Simulation summary

With isotropic Eliashberg theory in r²SCAN, we obtain for tetragonal Rh₃Be₂ (space group I4/mmm) a superconducting T_c within the isotropic approximation to Eliashberg theory of 1.8 K. With r²SCAN+rVV10, we obtain for monoclinic Cd₂PCl₂ (space group P2₁/c) a magnetization M of 0.00 μ_B/atom. Calculations on rhombohedral Lu₃ScPb₂Te₂ (space group R3m) with DFT (r2SCAN) yield a crystal density of 9.10 g/cc, a formation energy with respect to competing phases of 25 meV atom⁻¹, a cohesive energy E_c of 4.37 eV per atom and a total DOS at the Fermi energy of 0.16 per eV per atom. With PET-OMat, Reuss's bound at 300 K, on a structure that the potential relaxed and DFT didn't, we obtain for rhombohedral SmBN₂ (space group R3̄m) a Reuss-averaged bulk modulus B_R at 300 K (ML potential) of 106.1 GPa.